Calculated properties

Rh substituting for one Ti atom 2.8 Å beneath the Si/Ti-terminated (131) surface of C54 TiSi₂ (indexed with a < b < c) was studied in RPBE on rescaled rev-vdW-DF2 geometries (remark: the same calculation in rev-vdW-DF2 missed its lab check on pure metals), where its Rh_Ti defect formation energy with chemical potentials from solid Rh and solid Ti equals 0.53 eV and its segregation energy E_seg with respect to the same type of site at a depth of 4.6 Å (negative if this site is favoured) equals 0.25 eV. niobium incorporated at one Si lattice site 4.2 Å beneath the TaSi₂(101̄2) surface (Si-terminated) was studied in rev-vdW-DF2 (remark: this method missed its lab check on pure metals), where its Nb_Si defect formation energy with chemical potentials from solid Nb and solid Si equals 1.84 eV. the Ti₅Si₃(0001) slab with one Sn atom substituted at the Si site 5.1 Å below its Si/Ti-terminated surface was studied in RPBE on rescaled rev-vdW-DF2 geometries (remark: the same calculation in rev-vdW-DF2 missed its lab check on pure metals), where its substitution energy referenced to solid α-Sn and solid Si equals 1.59 eV. Within r2SCAN+rVV10 on rescaled rev-vdW-DF2 geometries, one Br atom filling a single Ti vacancy 3.1 Å beneath the Si/Ti-terminated (210) facet of TiSi (in the b < c < a setting, Br leaves the lattice site during relaxation) (remark: the same calculation in rev-vdW-DF2 missed its lab check on pure metals) is found to have a Br-for-Ti substitutional energy with μ(Br) = E(HBr, gas) − ½E(H₂, gas) and μ(Ti) = E(solid Ti) per atom of 5.13 eV and a segregation energy E_seg with respect to the same type of site at a depth of 5.1 Å (negative if this site is favoured) of -1.16 eV. the Co/Si-terminated CoSi₂(110) slab with Mg substituted for one of its top-layer Si atoms was studied in rev-vdW-DF2 (remark: this method missed its lab check on pure metals), where its Mg_Si defect formation energy with chemical potentials from solid Mg and solid Si equals 0.08 eV and its segregation energy E_seg with respect to the same type of site at a depth of 3.8 Å (negative if this site is favoured) equals -1.05 eV. Within BEEF-vdW on rescaled rev-vdW-DF2 geometries, a single zirconium atom substituted into the ruthenium lattice 3.0 Å beneath the (101̄0) face (remark: the same calculation in rev-vdW-DF2 missed its lab check on pure metals) is found to have a Zr_Ru defect formation energy with chemical potentials from solid Zr and solid Ru of -0.73 eV and a segregation energy E_seg with respect to the same type of site at a depth of 4.6 Å (negative if this site is favoured) of -0.25 eV. one platinum atom incorporated substitutionally on the silicon sublattice of tetragonal MoSi₂ at 2.3 Å below the Mo/Si-terminated (110) surface was studied in r2SCAN+rVV10 on rescaled rev-vdW-DF2 geometries (remark: the same calculation in rev-vdW-DF2 missed its lab check on pure metals), where its Pt_Si defect formation energy with chemical potentials from solid Pt and solid Si equals 2.24 eV and its segregation energy E_seg with respect to the same type of site at a depth of 4.5 Å (negative if this site is favoured) equals -0.28 eV. I in place of one Ti atom 4.2 Å below the TiN(100) surface was studied in rev-vdW-DF2 (remark: this method missed its lab check on pure metals), where its I-for-Ti substitutional energy with μ(I) = E(HI, gas) − ½E(H₂, gas) and μ(Ti) = E(solid Ti) per atom equals 11.44 eV. Within rev-vdW-DF2, antimony incorporated at one Al lattice site 2.9 Å beneath the NiAl(100) surface (Al-terminated) (remark: this method missed its lab check on pure metals; the clean slab may be magnetic) is found to have a ΔE_sub (Sb from SbH₃(g) − 3/2 H₂(g), Al to Al(s)) of 0.67 eV.